DFT results

Calculations on I₄K₂NaRb (space group P2/m, No. 10) with r²SCAN+rVV10 yield an energy of formation of -1.6 eV/atom.

Calculations on the 121Sb Mössbauer resonance in Cu₃Pr₃Sb₄ (space group I4̄3d, No. 220) with r2SCAN yield an isomer shift against InSb (Sb) of 1.02 mm/s, a quadrupole coupling (Sb) of 7.88 mm/s, a field gradient Vzz (Sb) of -18.0 ×10²¹ V/m² and a field gradient's asymmetry (Sb) of 0.00.

With r²SCAN shifted to the HSE06 gap, we obtain for F₆Mg₂NaTl (space group P4/mmm, No. 123) a refractive index at long wavelengths of 1.59, an electronic permittivity of 2.54, a refractive index at 589 nm of 1.61, a birefringence at long wavelengths of 0.012, a birefringence at 589 nm of 0.015 and a Abbe number of 41.

Calculations on Ag₃InTe₄Ti (space group P4̄3m, No. 215) with r²SCAN+rVV10 yield a mean Bader charge (Ag) of 0.11 e, a mean Bader charge (In) of 0.61 e, a mean Bader charge (Ti) of 1.43 e and a mean Bader charge (Te) of -0.59 e.

Calculations on BaCe₂Rb₃S₆ (space group C2/m, No. 12) with r²SCAN+rVV10 yield a states at the Fermi level of 0.91 per eV per atom.

With r²SCAN+rVV10, we obtain for AgBr₅In (space group C2/c, No. 15) a states at the Fermi level per eV per atom of its element (Ag 4d) of 0.22, a states at the Fermi level per eV per atom of its element (In 5s) of 0.001, a states at the Fermi level per eV per atom of its element (In 5p) of 0.003 and a states at the Fermi level per eV per atom of its element (Br 4p) of 0.14.

Calculations on Fe₂GaInRh₂Ti₂ (space group P4̄m2, No. 115) with r2SCAN yield a log moment slope with log volume of 1.15 and a hydrostatic bulk modulus of 160 GPa.

Calculations on Ge₂LaRu (space group Pnma, No. 62) with r2SCAN yield an electrons per atom (filled shells, La 5d) of 2.2, a band centre from the Fermi level (filled shells, La 5d) of -2.48 eV, an electrons per atom (filled shells, La 4f) of 0.2, a band centre from the Fermi level (filled shells, La 4f) of -1.63 eV, an electrons per atom (filled shells, Ru 4d) of 7.5 and a band centre from the Fermi level (filled shells, Ru 4d) of -2.34 eV.